Calculations on VRuGa [I4mm] with r2SCAN yield a lattice constant a of 3.014 Å and a lattice constant c of 8.917 Å. With PBEsol, we obtain for TlMnAsI6 [P312] a lattice constant a of 7.312 Å and a lattice constant c of 7.437 Å. Calculations on substitutional Ga on the In site (GaIn) (next to 3 As, 2 In and 1 Sb) in In₃AsSb₂ [P1] (site fraction 1/18) with PBEsol yield a lattice constant a of 4.309 Å, a lattice constant b of 4.319 Å, a lattice constant c of 8.503 Å, a mean distance from the doped site to its 6 nearest neighbours of 2.839 Å and a change in volume per atom of -0.250 %. Calculations on Cd₂Hg₂ZnS₅ [Cm] with r2SCAN yield a lattice constant a of 13.58 Å, a lattice constant b of 4.082 Å and a lattice constant c of 10.05 Å.